* ClI7Li8 (#225): r2SCAN mean atomic volume 26 Å3/atom